Simulation summary

With HSE06, we obtain for the (0 1 0) facet of Ta2Nb7 (space group C2/m, monoclinic) (9.3 Å thick layer) (remark: doubtful: it includes the strain energy of another functional's geometry) a surface energy σ of 2.33 J/m2.